4H-SiC, substitutional iron impurity at the silicon site, 4H polytype, charge -2, spin 2, on the hexagonal site of Si, about Cs symmetry, nucleus: Fe with 4 C at 2.04 to 2.05 Å, part of the defect and with the most spin | PBEsol on HSE06 geometries (remark: transition-metal guests' couplings missed their lab check; sensitive to the k-mesh; the orbital term is left out, and may be large) | isotropic component of the ⁵⁷Fe A tensor: -7.84 MHz | ⁵⁷Fe dipolar hyperfine parameter A_dip (A∥ = A_iso + 2A_dip): 4.31 MHz
beta-Si3N4 in P63/m, #176, iron interstitial defect, charge +1, spin 3/2, about S6 symmetry, nucleus: Fe with 6 N at 2.44 Å, part of the defect and with the most spin | r2SCAN on HSE06 geometries (remark: transition-metal guests' couplings missed their lab check; the orbital term is left out, and may be large) | isotropic component of the ⁵⁷Fe A tensor: -13.1 MHz | ⁵⁷Fe dipolar hyperfine parameter A_dip (A∥ = A_iso + 2A_dip): -0.42 MHz
wurtzite GaN in P63mc, Fe on Ga's site next to a vacancy of N, charge +1, spin 5/2, about Cs symmetry, nucleus: Fe with 3 N at 1.93 to 1.94 Å, part of the defect and with the most spin | HSE06 (remark: transition-metal guests' couplings missed their lab check; the orbital term is left out, and may be large) | isotropic component of the ⁵⁷Fe A tensor: -11.4 MHz | ⁵⁷Fe dipolar hyperfine parameter A_dip (A∥ = A_iso + 2A_dip): -0.85 MHz
alpha-Al2O3 in R-3c, #167, iron interstitial defect, charge 0, spin 1, about S6 symmetry, nucleus: Fe with 2 Al at 2.13 Å and 6 O at 2.13 Å, part of the defect and with the most spin | PBEsol on HSE06 geometries (remark: transition-metal guests' couplings missed their lab check; the orbital term is left out, and may be large) | isotropic component of the ⁵⁷Fe A tensor: -26.0 MHz | ⁵⁷Fe dipolar hyperfine parameter A_dip (A∥ = A_iso + 2A_dip): -3.85 MHz
anatase TiO2, substitutional iron impurity at the titanium site, charge +2, spin 2, about Cs symmetry, nucleus: Fe with 6 O at 1.78 to 1.90 Å, part of the defect and with the most spin | DD-PBE0 on HSE06 geometries (remark: transition-metal guests' couplings missed their lab check; a lower, rearranged state exists; the orbital term is left out, and may be large) | isotropic component of the ⁵⁷Fe A tensor: -11.8 MHz | ⁵⁷Fe dipolar hyperfine parameter A_dip (A∥ = A_iso + 2A_dip): 0.46 MHz